r2SCAN+D3(BJ) gives the point defect Va_S[0] in tetragonal calcium sulfate (I4₁/a, #88) (24-atom cell) a total spin magnetic moment of the cell of 2 μB and a max. atomic spin moment ms of 0.425 μB.

vdW-DF-cx predicts that the point defect Zn_Al in cubic Al1 Co1 Mn2 (F4̄3m, #216) (25% Zn) (remark: doubtful: the moment doesn't fit the electron count, so bands are partly filled on this k-mesh) has a total spin magnetic moment of the cell of 28.87 μB and a max. atomic spin moment ms of 3.239 μB.